Calculated properties

Crystal	Space group	Method	Ni 3d electron count per atom (filled states)	Band center ε_3d − E_F of occupied Ni states [eV]	Nb 4d electron count per atom (filled states)	Band center ε_4d − E_F of occupied Nb states [eV]	N 2p electron count per atom (filled states)	Band center ε_2p − E_F of occupied N states [eV]
calcium nickel niobium nitride CaNiNb2N4	Cmcm	r²SCAN	8.5	-2.73	3.2	-4.51	4.2	-4.55